First-principles data

Formula, System, Functional, Remark, Base-10 logarithm of the forward reaction rate constant in s⁻¹ at 200 °C, Base-10 logarithm of the forward reaction rate constant in s⁻¹ at 300 °C, Base-10 logarithm of the forward reaction rate constant in s⁻¹ at 400 °C, "log10(k_rev/s⁻¹) at 300 °C, per site at unit coverages", log10 of the reaction probability per gas-surface collision at 300 °C
reaction Ru(cymene)(chd)* → Ru(chd)* + cymene* on Ru(10-15), "chd: 1,3-cyclohexadiene, cymene: p-cymene", harmonic transition-state theory on RPBE//rev-vdW-DF2, "the barrier may be far too high, as the path may not begin at the reactant's lowest pose", -0.7, 1.6, 3.3, -5.9, 0.0